{"compound": "gaseous TePhCl⁻", "system": "doublet, anion of: chloro(phenyl)tellurium", "method": "ωB97X-D3(BJ)", "Hirshfeld charge of the tellurium atom [e]": -0.13, "Hirshfeld charge on the C6H5 group [e]": -0.32, "Hirshfeld charge of the chlorine atom [e]": -0.55, "Hirshfeld spin density on Te": 0.69, "Hirshfeld spin population of the Ph ligand": 0.05, "Hirshfeld spin density on Cl": 0.26}